Computed values

When Ag₅Cl₈Na₃ (space group R3̄m) is calculated with r2SCAN, the Bader volume averaged over Na sites is 9.1 Å3, the Bader volume averaged over Ag sites is 19.5 Å3 and the Bader volume averaged over Cl sites is 27.6 Å3.

We ran r2SCAN+rVV10 on BaSr2PbCl8 (space group Pmmm) and found that its occupation n_5p per Ba atom is 6.0, its barycentre of the filled part of the Ba 5p band referenced to the valence band edge Ev is -10.45 eV, its occupation n_6s per Pb atom is 2.0, its barycentre of the filled part of the Pb 6s band referenced to the valence band edge Ev is -5.59 eV, its occupation n_6p per Pb atom is 1.2 and its occupation n_3p per Cl atom is 5.7.